- unsupported (001) nanosheet comprising 6 cationic layers of t-ZrO2 (P42/nmc), indexed on a 3.6 × 3.6 × 5.2 Å cell, with 2 H2O taken up on each face per 26 Å² cell: r2SCAN+rVV10 (remark: not checked against measurements; the film left that phase as it relaxed, and what it became depends on the search) mean interplanar spacing of cation planes 1 and 2 over both film surfaces, indexed from each surface inwards 2.695 Å, mean interplanar spacing of cation planes 2 and 3 over both film surfaces, indexed from each surface inwards 2.680 Å, mean interplanar spacing of cation planes 3 and 4 over both film surfaces, indexed from each surface inwards 2.683 Å
- polar o-phase (Pca21) HfO2 (001) film with 12 layers of metal ions and vacuum on both sides, polar axis c, with 2 H2O taken up on each face and 1 × (H⁺ taken off on the positive face and H⁺ added on the negative face) per 26 Å² cell: r2SCAN+rVV10 (remark: not checked against measurements) interlayer spacing between cation layers 1 and 2 (numbered from the positively polarized surface) 2.514 Å, interlayer spacing between cation layers 2 and 3 (numbered from the positively polarized surface) 2.506 Å, interlayer spacing between cation layers 3 and 4 (numbered from the positively polarized surface) 2.515 Å, interlayer spacing between cation layers 4 and 5 (numbered from the positively polarized surface) 2.516 Å, interlayer spacing between cation layers 5 and 6 (numbered from the positively polarized surface) 2.517 Å, interlayer spacing between cation layers 6 and 7 (numbered from the positively polarized surface) 2.518 Å
- antipolar o-Hf0.5Zr0.5O2 (010) film (Pbca, freestanding, 6 cation layers thick), indexed on a 10.0 × 5.2 × 5.1 Å cell, Hf and Zr in alternate planes, at -1.5% biaxial strain, bare: r2SCAN+rVV10 (remark: not checked against measurements) interlayer spacing between cation layers 1 and 2 (numbered from the surface with the higher vacuum level) 2.606 Å, interlayer spacing between cation layers 2 and 3 (numbered from the surface with the higher vacuum level) 2.665 Å, interlayer spacing between cation layers 3 and 4 (numbered from the surface with the higher vacuum level) 2.643 Å, interlayer spacing between cation layers 4 and 5 (numbered from the surface with the higher vacuum level) 2.665 Å, interlayer spacing between cation layers 5 and 6 (numbered from the surface with the higher vacuum level) 2.598 Å